Simulation summary

Calculations on TiGeSi (Fdd2) with vdW-DF-C09 (remark: doubtful: it includes the strain energy of another functional's geometry) yield a ΔE$_{f}$ of -0.54 eV per atom.
With DFT-r2SCAN, we obtain for C49 TiSi$_{2}$ (Cmcm) (under biaxial strain of -1% in the (100) plane) a min. optical phonon freq. at Γ (imag. as negative) of 198.8 cm^-1.